crystal & symmetry & functional & result \\
\hline
ordered Cs1.5Na0.5NpSe3 & C2/m & HSE06 & calculated band gap 2.31 eV \\
Cs2InV2F7 & I4/mmm & r2SCAN+U & Bader volume averaged over Cs sites 32.8 Å^3; Bader volume averaged over In sites 24.5 Å^3; Bader volume averaged over V sites 10.2 Å^3; Bader volume averaged over F sites 13.9 Å^3 \\
Li3Ce3InS8 & R-3m & HSE06 & calculated Eg (direct) 1.26 eV \\
La6BiSe4 & Cmcm & r2SCAN+rVV10 & density of states at the Fermi level with spin-orbit coupling 0.69 per eV per atom \\
K3Pd3P2 & R-3m & r²SCAN & occupation n_3p per K atom 6.0; occupied K 3p band centre relative to EF -14.51 eV; occupation n_4d per Pd atom 9.3; occupied Pd 4d band centre relative to EF -2.69 eV; occupation n_3p per P atom 4.0; occupied P 3p band centre relative to EF -2.40 eV \\
AgPdGaO4 & Imma & r2SCAN shifted to the HSE06 gap & static index of refraction (electronic only) 2.86; high-frequency dielectric constant 8.21; real part of the complex refractive index at 589 nm 3.71; birefringence Δn at long wavelengths 0.120; birefringence at a wavelength of 589 nm 0.473; absorption threshold for vertical transitions at α = 1 μm⁻¹ 1.76 eV \\
NaP2 & C2/m & r²SCAN & mean atoms-in-molecules (AIM) charge on Na 0.83 e; mean atoms-in-molecules (AIM) charge on P -0.42 e \\
Cu5Au6Ga & P2/m & r²SCAN & R(450 nm) 52 %; R(550 nm) 65 %; R(633 nm) 77 %; R(650 nm) 79 % \\